La2Ni5Al5 [Pm]
functional: r²SCAN
distance between the nearest nickel and aluminum atoms: 2.44 Å
shortest Ni–Ni distance: 2.52 Å
distance between the nearest lanthanum and nickel atoms: 2.74 Å

Al$_2$Ir$_2$Li$_2$NbTa [P-4m2]
functional: r²SCAN
distance between the nearest iridium and aluminum atoms: 2.65 Å
distance between the nearest lithium and aluminum atoms: 2.65 Å
distance between the nearest lithium and niobium atoms: 2.65 Å
distance between the nearest tantalum and iridium atoms: 2.65 Å